rutile germania (space group P42/mnm, No. 136), arsenic–fluorine complex (As_Ge–F_O), charge +1, spin 1/2, about Cs symmetry, nucleus: O with 2 Ge at 1.88 to 1.89 Å and 1 As at 1.93 Å, 1.93 Å from the atom with the most spin, mean of 2 alike; HSE (remark: this charge is never the stable one); ¹⁷O A_iso: -116 MHz; uniaxial hyperfine constant b of the oxygen-17 nucleus (A∥ = a + 2b): -15.8 MHz; eQV_zz/h at the ¹⁷O nucleus: 8.22 MHz; asymmetry parameter η: 0.30; local spin population from Voronoi analysis: 0.098 electrons; PAW-sphere s spin population of the atom: 0.013 electrons
θ-aluminum oxide, gallium–silicon complex (Ga_Al–Si_Al), charge 0, spin 1/2, on the Al site with 4 O at a mean 1.77 Å and the Al site with 4 O at a mean 1.77 Å, about C1 symmetry, nucleus: O with 1 Si at 1.72 Å and 3 Al at 1.99 to 2.13 Å, 1.72 Å from the atom with the most spin; HSE (remark: this charge is never the stable one); ¹⁷O A_iso: -84.2 MHz; uniaxial hyperfine constant b of the oxygen-17 nucleus (A∥ = a + 2b): -7.20 MHz; eQV_zz/h at the ¹⁷O nucleus: -3.40 MHz; asymmetry parameter η: 0.17; local spin population from Voronoi analysis: 0.061 electrons; PAW-sphere s spin population of the atom: 0.009 electrons
alpha-quartz silicon dioxide, sulfur–vacancy complex (S_O–V_Si), charge -1, spin 1/2, about C1 symmetry, nucleus: O with 1 Si at 1.58 Å, 2.22 Å from the atom with the most spin; DD-PBE0 on HSE06 geometries (remark: this charge is never the stable one); ¹⁷O A_iso: -153 MHz; uniaxial hyperfine constant b of the oxygen-17 nucleus (A∥ = a + 2b): -47.6 MHz; eQV_zz/h at the ¹⁷O nucleus: -5.23 MHz; local spin population from Voronoi analysis: 0.291 electrons
m-HfO2, technetium atom occupying a hafnium lattice site, charge 0, spin 3/2, about C1 symmetry, nucleus: O with 1 Tc at 1.93 Å and 2 Hf at 2.06 to 2.16 Å, 1.93 Å from the atom with the most spin; PBEsol on HSE06 geometries; ¹⁷O A_iso: -0.32 MHz; uniaxial hyperfine constant b of the oxygen-17 nucleus (A∥ = a + 2b): 3.63 MHz; eQV_zz/h at the ¹⁷O nucleus: -2.87 MHz; local spin population from Voronoi analysis: 0.140 electrons
A-type lanthana, aluminum–nitrogen complex (Al_La–N_O), charge 0, spin 1/2, on the O site with 6 La at a mean 2.73 Å, about Cs symmetry, nucleus: O with 4 La at 2.34 to 2.41 Å, 3.0 Å from the atom with the most spin, mean of 2 alike; PBEsol on HSE06 geometries (remark: this charge is never the stable one); ¹⁷O A_iso: 0.01 MHz; uniaxial hyperfine constant b of the oxygen-17 nucleus (A∥ = a + 2b): -1.15 MHz; eQV_zz/h at the ¹⁷O nucleus: 0.31 MHz; local spin population from Voronoi analysis: 0.006 electrons
zircon (ZrSiO4), nitrogen incorporated on the oxygen sublattice (N_O), charge +3, spin 1, about C1 symmetry, nucleus: O with 1 Si at 1.63 Å and 2 Zr at 2.12 to 2.35 Å, 2.7 Å from the atom with the most spin; PBEsol on HSE06 geometries (remark: this charge is never the stable one; a lower, rearranged state exists); ¹⁷O A_iso: -4.12 MHz; uniaxial hyperfine constant b of the oxygen-17 nucleus (A∥ = a + 2b): -2.60 MHz; eQV_zz/h at the ¹⁷O nucleus: -2.64 MHz; local spin population from Voronoi analysis: 0.031 electrons
bixbyite yttria, aluminum–nitrogen complex (Al_Y–N_O), charge +2, spin 1/2, on the Y site with 6 O at a mean 2.28 Å, about C1 symmetry, nucleus: O with 4 Y at 2.24 to 2.34 Å, 3.07 Å from the atom with the most spin; HSE; ¹⁷O A_iso: -2.63 MHz; uniaxial hyperfine constant b of the oxygen-17 nucleus (A∥ = a + 2b): -1.73 MHz; eQV_zz/h at the ¹⁷O nucleus: 0.72 MHz; asymmetry parameter η: 0.70; local spin population from Voronoi analysis: 0.009 electrons; atomic p spin population ρp (PAW sphere): 0.007 electrons
monoclinic ZrO2 (space group P21/c), Si on Zr's site next to Ti on Zr's site, charge +1, spin 1/2, about C1 symmetry, nucleus: O with 1 Si at 1.67 Å and 2 Zr at 2.46 to 2.64 Å, 2.14 Å from the atom with the most spin; DD-PBE0 on HSE06 geometries (remark: a lower, rearranged state exists); ¹⁷O A_iso: -69.9 MHz; uniaxial hyperfine constant b of the oxygen-17 nucleus (A∥ = a + 2b): -66.8 MHz; eQV_zz/h at the ¹⁷O nucleus: 6.69 MHz; local spin population from Voronoi analysis: 0.406 electrons
HfZrO4 (space group Pc), Mn on Hf's site, polar orthorhombic phase, Hf and Zr in alternate (001) planes, charge 0, spin 3/2, about C1 symmetry, nucleus: O with 1 Mn at 2.05 Å, 2 Zr at 2.15 to 2.41 Å and 1 Hf at 2.29 Å, 2.05 Å from the atom with the most spin; PBEsol on HSE06 geometries; ¹⁷O A_iso: 0.73 MHz; uniaxial hyperfine constant b of the oxygen-17 nucleus (A∥ = a + 2b): 2.02 MHz; eQV_zz/h at the ¹⁷O nucleus: -2.88 MHz; local spin population from Voronoi analysis: 0.003 electrons
wurtzite ZnO (space group P63mc), Cu on Zn's site next to interstitial Li, charge +1, spin 1/2, about C1 symmetry, nucleus: O with 1 Cu at 1.89 Å and 3 Zn at 1.98 to 2.04 Å, 1.89 Å from the atom with the most spin; PBEsol on HSE06 geometries; ¹⁷O A_iso: -15.7 MHz; uniaxial hyperfine constant b of the oxygen-17 nucleus (A∥ = a + 2b): -17.1 MHz; eQV_zz/h at the ¹⁷O nucleus: -1.90 MHz; local spin population from Voronoi analysis: 0.105 electrons
rock-salt magnesia, aluminum–titanium complex (Al_Mg–Ti_Mg), charge 0, spin 3/2, about C2v symmetry, nucleus: O with 5 Mg at 2.00 to 2.10 Å and 1 Ti at 2.23 Å, 2.23 Å from the atom with the most spin, mean of 2 alike, the higher in isotropic coupling's size of 2 such; HSE; ¹⁷O A_iso: -3.53 MHz; uniaxial hyperfine constant b of the oxygen-17 nucleus (A∥ = a + 2b): 1.25 MHz; eQV_zz/h at the ¹⁷O nucleus: -0.10 MHz; local spin population from Voronoi analysis: 0.070 electrons; PAW-sphere s spin population of the atom: 0.001 electrons; atomic p spin population ρp (PAW sphere): 0.015 electrons
beta-gallium(III) oxide (space group C2/m, No. 12), rhenium incorporated on the gallium sublattice (Re_Ga), charge +3, spin 1/2, on the Ga site with 6 O at a mean 2.00 Å, about Cs symmetry, nucleus: O with 1 Re at 1.89 Å and 2 Ga at 1.96 Å, 1.89 Å from the atom with the most spin; r2SCAN on HSE06 geometries (remark: in a test radical the isotropic part was over 25% off the all-electron value); ¹⁷O A_iso: 1.87 MHz; uniaxial hyperfine constant b of the oxygen-17 nucleus (A∥ = a + 2b): 2.38 MHz
bixbyite In2O3 (space group Ia-3), Os on In's site, charge +1, spin 1, on the In site with 6 O at a mean 2.18 Å, about Ci symmetry, nucleus: O with 1 Os at 1.99 Å and 3 In at 2.22 to 2.29 Å, 1.99 Å from the atom with the most spin, mean of 2 alike; DD-PBE0 on HSE06 geometries; ¹⁷O A_iso: -1.99 MHz; uniaxial hyperfine constant b of the oxygen-17 nucleus (A∥ = a + 2b): 4.20 MHz; eQV_zz/h at the ¹⁷O nucleus: -2.86 MHz; local spin population from Voronoi analysis: 0.104 electrons
rutile titania (space group P42/mnm, No. 136), chromium incorporated on the titanium sublattice (Cr_Ti), charge -1, spin 3/2, about D2h symmetry, nucleus: O with 2 Ti at 1.89 to 1.94 Å and 1 Cr at 1.98 Å, 1.98 Å from the atom with the most spin, mean of 4 alike; DD-PBE0 on HSE06 geometries; ¹⁷O A_iso: 2.27 MHz; uniaxial hyperfine constant b of the oxygen-17 nucleus (A∥ = a + 2b): 1.15 MHz; eQV_zz/h at the ¹⁷O nucleus: 2.00 MHz; local spin population from Voronoi analysis: 0.018 electrons